Calculated properties

DFT-r2SCAN gives an O atom (bonded to 3 Ga at 1.84 to 2.18 Å) in glassy Ga2O3 (defect-free, melt-quenched sample 8) (remark: such values missed their lab check; a learned potential made the glass) a quadrupole coupling C_Q of ¹⁷O of 5.51 MHz and a field-gradient asymmetry η of 0.31.
LAK on r²SCAN geometries gives an O atom (bonded to 1 Ga and 2 Zn; to 1 Ga and 3 Zn without the defect; 3.27 Å from the defect) at interstitial H (charge +1; as a hydroxyl; nearest metals Zn at 2.4 Å, Ga at 2.7 Å, Zn at 2.8 Å, Ga at 2.8 Å and Zn at 2.9 Å) in amorphous InGaZnO4 of low density (5.53 g/cm³) (remark: such values missed their lab check; a learned potential made the glass) a quadrupole coupling C_Q of ¹⁷O of 3.59 MHz.
HSE06 on r²SCAN geometries predicts that an O atom (bonded to 2 Ga and 1 Zn; 2.74 Å from the defect) at interstitial H (charge -1; as H on metal; nearest metals Zn at 1.6 Å, Zn at 2.0 Å, Zn at 3.2 Å, Ga at 3.2 Å and Zn at 3.5 Å) in amorphous gallium-zinc oxide (1:1 Ga:Zn) (remark: such values missed their lab check; a learned potential made the glass; usually not the lowest form at this charge) has a quadrupole coupling C_Q of ¹⁷O of 5.08 MHz.
HSE06 on r²SCAN geometries gives an O atom (neighbours Zn at 1.88 Å (which has 4 O), Zn at 1.93 Å (3 O), In at 2.03 Å (5 O); 2.92 Å from the defect) at an O vacancy holding one H (charge -1; as H on metal; the missing O was bonded to 2 In and 2 Zn; nearest metals In at 2.0 Å, Zn at 2.0 Å, In at 2.1 Å, Zn at 2.3 Å and Ga at 3.4 Å) in amorphous multicomponent oxide with In, Ga and Zn cations in a mole ratio of 2:1:2 (remark: such values missed their lab check; a learned potential made the glass; it may ionize in a larger cell; metals trap two of the electrons, and in HSE06 such forms are almost never as stable as charge +1) a quadrupole coupling C_Q of ¹⁷O of 3.33 MHz and a field-gradient asymmetry η of 0.77.
LAK on r²SCAN geometries gives an O atom (bonded to 3 Ga; 2.43 Å from the defect) at interstitial H (charge -1; as H on metal; nearest metals Ga at 1.7 Å, Ga at 1.8 Å, Ga at 2.7 Å, Ga at 2.9 Å and Zn at 3.2 Å) in amorphous In-Ga-Zn oxide (In:Ga:Zn = 1:4:1) (remark: such values missed their lab check; a learned potential made the glass; usually not the lowest form at this charge) a quadrupole coupling C_Q of ¹⁷O of 5.23 MHz.
DFT-r2SCAN predicts that an O atom (bonded to 2 In and 1 Ga; 3.82 Å from the defect) at interstitial H (charge +1; as a hydroxyl; nearest metals Ga at 2.4 Å, In at 2.6 Å, In at 2.6 Å, In at 2.7 Å and In at 2.9 Å) in amorphous indium-gallium oxide (1:1 In:Ga) (remark: such values missed their lab check; a learned potential made the glass) has a quadrupole coupling C_Q of ¹⁷O of 3.75 MHz and a field-gradient asymmetry η of 0.67.
DFT-r2SCAN predicts that an O atom (bonded to 3 Ga at 1.87 to 1.91 Å) in amorphous multicomponent oxide with In, Ga and Zn cations in a mole ratio of 2:3:1 (defect-free, melt-quenched sample 3) (remark: such values missed their lab check; a learned potential made the glass) has a quadrupole coupling C_Q of ¹⁷O of 6.05 MHz and a field-gradient asymmetry η of 0.35.
DFT-r2SCAN predicts that an O atom (bonded to 1 In and 3 Zn at 1.94 to 2.10 Å) in amorphous In-Zn oxide (In:Zn = 1:3) (defect-free, quenched sample 5) (remark: such values missed their lab check; a learned potential made the glass) has a quadrupole coupling C_Q of ¹⁷O of 1.19 MHz and a field-gradient asymmetry η of 0.83.
LAK on r²SCAN geometries gives an O atom (bonded to 3 In; 3.22 Å from the defect) at an O vacancy holding two H (charge +2; as one H on metal and a hydroxyl; the missing O was bonded to 2 In and 1 Zn; nearest metals Zn at 1.8 Å, In at 2.2 Å, In at 2.5 Å, In at 3.4 Å and In at 3.4 Å) in amorphous indium-zinc oxide (5:1 In:Zn) (remark: such values missed their lab check; a learned potential made the glass) a quadrupole coupling C_Q of ¹⁷O of 4.90 MHz.
HSE06 on r²SCAN geometries predicts that an O atom (bonded to 3 In and 1 Ga; 3.92 Å from the defect) at interstitial H (charge -1; as H on metal; nearest metals In at 2.0 Å, In at 2.0 Å, Ga at 3.0 Å, Ga at 3.2 Å and In at 3.5 Å) in amorphous In-Ga oxide (In:Ga = 2:1) (remark: such values missed their lab check; a learned potential made the glass; usually not the lowest form at this charge; includes a lasting rearrangement of the glass) has a quadrupole coupling C_Q of ¹⁷O of 2.34 MHz.
DFT-r2SCAN gives an O atom (bonded to 3 Ga; 3.11 Å from the defect) at an O vacancy (charge +2; the missing O was bonded to 2 Ga and 1 Zn; nearest metals Zn at 1.9 Å, Ga at 1.9 Å, Ga at 3.0 Å, Zn at 3.3 Å and Ga at 3.5 Å) in amorphous gallium-zinc oxide (2:1 Ga:Zn) (remark: such values missed their lab check; a learned potential made the glass) a quadrupole coupling C_Q of ¹⁷O of 4.59 MHz and a field-gradient asymmetry η of 0.61.
DFT-r2SCAN gives an O atom (bonded to 4 In at 2.15 to 2.20 Å) in amorphous indium-gallium oxide (3:1 In:Ga) (defect-free, melt-quenched sample 8) (remark: such values missed their lab check; a learned potential made the glass) a quadrupole coupling C_Q of ¹⁷O of 1.22 MHz and a field-gradient asymmetry η of 0.38.
HSE06 on r²SCAN geometries predicts that an O atom (bonded to 4 Zn at 1.93 to 2.22 Å) in amorphous gallium-zinc oxide (1:5 Ga:Zn) (defect-free, melt-quenched sample 5) (remark: such values missed their lab check; a learned potential made the glass) has a quadrupole coupling C_Q of ¹⁷O of -2.64 MHz.
HSE06 on r²SCAN geometries predicts that an O atom (bonded to 4 In at 2.14 to 2.33 Å) in amorphous In-Zn oxide (In:Zn = 2:1) (defect-free, quenched sample 7) (remark: such values missed their lab check; a learned potential made the glass) has a quadrupole coupling C_Q of ¹⁷O of -1.63 MHz.
DFT-r2SCAN predicts that an O atom (bonded to 1 In, 1 Ga and 1 Zn; 2.65 Å from the defect) at interstitial H (charge +1; as a hydroxyl; nearest metals Ga at 2.5 Å, Zn at 2.6 Å, In at 3.0 Å, Zn at 3.0 Å and Zn at 3.1 Å) in amorphous multicomponent oxide with In, Ga and Zn cations in a mole ratio of 1:3:6 (remark: such values missed their lab check; a learned potential made the glass) has a quadrupole coupling C_Q of ¹⁷O of 4.49 MHz and a field-gradient asymmetry η of 0.35.
LAK on r²SCAN geometries gives an O atom (neighbours Ga at 1.81 Å (which has 4 O), Ga at 1.86 Å (4 O), In at 2.21 Å (4 O); 2.58 Å from the defect) at an O vacancy holding two H (charge 0; as two H on metals; the missing O was bonded to 1 In, 1 Ga and 1 Zn; nearest metals Zn at 1.8 Å, Ga at 2.1 Å, In at 2.6 Å, Ga at 3.1 Å and Ga at 3.2 Å) in amorphous multicomponent oxide with In, Ga and Zn cations in a mole ratio of 1:2:1 (remark: such values missed their lab check; a learned potential made the glass) a quadrupole coupling C_Q of ¹⁷O of 5.54 MHz and a field-gradient asymmetry η of 0.55.
HSE06 on r²SCAN geometries gives an O atom (bonded to 1 Ga and 3 Zn; 3.46 Å from the defect) at interstitial H (charge -1; as a hydroxyl; nearest metals Ga at 2.4 Å, Zn at 2.4 Å, Zn at 2.5 Å, Zn at 2.6 Å and Zn at 2.7 Å) in amorphous gallium-zinc oxide (1:2 Ga:Zn) (remark: such values missed their lab check; a learned potential made the glass; metals trap two of the electrons, and in HSE06 such forms are almost never as stable as charge +1) a quadrupole coupling C_Q of ¹⁷O of 1.99 MHz.
LAK on r²SCAN geometries gives an O atom (bonded to 3 Ga; 2.66 Å from the defect) at an O vacancy holding two H (charge 0; as two H on metals; the missing O was bonded to 2 Ga and 1 Zn; nearest metals Ga at 1.7 Å, Ga at 1.9 Å, Zn at 2.0 Å, Ga at 3.0 Å and Ga at 3.2 Å) in amorphous gallium-zinc oxide (5:1 Ga:Zn) (remark: such values missed their lab check; a learned potential made the glass) a quadrupole coupling C_Q of ¹⁷O of 5.51 MHz.
LAK on r²SCAN geometries predicts that an O atom (bonded to 4 In; 3.94 Å from the defect) at an O vacancy with one H 4.0 Å away (charge -1; as H on metal; the missing O was bonded to 4 In; the metals nearest to the vacant site are In at 1.7 Å, In at 1.9 Å, In at 2.0 Å, Zn at 3.7 Å and Ga at 3.8 Å) in amorphous In-Ga-Zn oxide (In:Ga:Zn = 4:1:1) (remark: such values missed their lab check; a learned potential made the glass; metals trap two of the electrons, and in HSE06 such forms are almost never as stable as charge +1) has a quadrupole coupling C_Q of ¹⁷O of -1.60 MHz.
DFT-r2SCAN gives an O atom (bonded to 3 Ga at 1.85 to 1.90 Å) (the 3rd highest in coupling of 3 such) in amorphous In-Ga oxide (In:Ga = 1:5) (defect-free, quenched sample 7) (remark: such values missed their lab check; a learned potential made the glass) a quadrupole coupling C_Q of ¹⁷O of 5.31 MHz and a field-gradient asymmetry η of 0.29.
HSE06 on r²SCAN geometries predicts that an O atom (bonded to 1 In and 3 Zn; 3.35 Å from the defect) at an O vacancy holding one H (charge -1; as H on metal; the missing O was bonded to 2 In and 1 Zn; nearest metals In at 1.7 Å, Zn at 1.8 Å, In at 2.6 Å, Zn at 2.8 Å and In at 3.0 Å) in amorphous In-Zn oxide (In:Zn = 1:5) (remark: such values missed their lab check; a learned potential made the glass; it may ionize in a larger cell; metals trap two of the electrons, and in HSE06 such forms are almost never as stable as charge +1) has a quadrupole coupling C_Q of ¹⁷O of -2.75 MHz.
HSE06 on r²SCAN geometries gives an O atom (bonded to 2 In and 1 Zn; 3.93 Å from the defect) at an O vacancy holding one H (charge -1; as H on metal; the missing O was bonded to 4 In; nearest metals In at 2.0 Å, In at 2.5 Å, In at 2.5 Å, Ga at 2.7 Å and In at 3.2 Å) in amorphous multicomponent oxide with In, Ga and Zn cations in a mole ratio of 10:1:1 (remark: such values missed their lab check; a learned potential made the glass; it may ionize in a larger cell; metals trap two of the electrons, and in HSE06 such forms are almost never as stable as charge +1; includes a lasting rearrangement of the glass) a quadrupole coupling C_Q of ¹⁷O of 2.86 MHz.
HSE06 on r²SCAN geometries gives an O atom (bonded to 3 In; to 4 In without the defect; 1.66 Å from the defect) at an O vacancy (charge +2; the missing O was bonded to 3 In; nearest metals In at 2.3 Å, In at 2.4 Å, In at 3.3 Å, In at 3.4 Å and In at 4.0 Å) in glassy In2O3 (remark: such values missed their lab check; a learned potential made the glass; includes a lasting rearrangement of the glass) a quadrupole coupling C_Q of ¹⁷O of 5.40 MHz.
DFT-r2SCAN predicts that an O atom (bonded to 2 In and 1 Ga at 1.82 to 2.10 Å) in amorphous multicomponent oxide with In, Ga and Zn cations in a mole ratio of 3:2:1 (defect-free, melt-quenched sample 8) (remark: such values missed their lab check; a learned potential made the glass) has a quadrupole coupling C_Q of ¹⁷O of 4.15 MHz and a field-gradient asymmetry η of 0.71.